Computed values

TASK on r2SCAN geometries predicts that 4H-SiC (P63mc) with Ga on 6.25% of the C sites (3.0×10²¹ cm⁻³) (periodic array of neutral dopants, site beside 4 Si (hexagonal), at the undoped r2SCAN lattice, site symmetry 3m, no spin-orbit coupling) (remark: not checked against measurements; another form is close in energy, and other methods may prefer it; the valence band edge is ill-defined) has a calculated mean energy of the third-lowest minority-spin impurity band in the gap (above the valence band edge) of 1.91 eV, a calculated bottom of the third-lowest minority-spin impurity band in the gap (above the valence band edge) of 0.83 eV, a calculated top of the third-lowest minority-spin impurity band in the gap (above the valence band edge) of 2.77 eV, a filling of the third-lowest minority-spin impurity band in the gap of 41 %, a share on Ga of the third-lowest minority-spin impurity band in the gap of 37 % and a share on Ga's neighbors of the third-lowest minority-spin impurity band in the gap of 31 %.
LAK on r2SCAN geometries gives Al-doped 4H-SiC (P6₃mc, 3.0×10²¹ cm⁻³, 6.25% of C sites substituted) (periodic array of neutral dopants, site beside 4 Si (hexagonal), at the undoped r2SCAN lattice, site symmetry 3m, no spin-orbit coupling) (remark: not checked against measurements; another form is close in energy, and other methods may prefer it) a calculated mean energy of the third-lowest minority-spin impurity band in the gap (above the valence band edge) of 2.42 eV, a calculated bottom of the third-lowest minority-spin impurity band in the gap (above the valence band edge) of 1.47 eV, a calculated top of the third-lowest minority-spin impurity band in the gap (above the valence band edge) of 3.15 eV, a filling of the third-lowest minority-spin impurity band in the gap of 41 %, a share on Al of the third-lowest minority-spin impurity band in the gap of 25 % and a share on Al's neighbors of the third-lowest minority-spin impurity band in the gap of 39 %.
LAK on r2SCAN geometries predicts that 4H-SiC (P63mc) with Bi on 6.25% of the C sites (3.0×10²¹ cm⁻³) (periodic array of neutral dopants, site beside 4 Si (hexagonal), at the undoped r2SCAN lattice, site symmetry 3m, no spin-orbit coupling) (remark: not checked against measurements; another form is close in energy, and other methods may prefer it; the valence band edge is ill-defined) has a calculated mean energy of the third-lowest minority-spin impurity band in the gap (above the valence band edge) of 2.03 eV, a calculated bottom of the third-lowest minority-spin impurity band in the gap (above the valence band edge) of 1.80 eV, a calculated top of the third-lowest minority-spin impurity band in the gap (above the valence band edge) of 2.54 eV, a filling of the third-lowest minority-spin impurity band in the gap of 28 %, a share on Bi of the third-lowest minority-spin impurity band in the gap of 33 % and a share on Bi's neighbors of the third-lowest minority-spin impurity band in the gap of 23 %.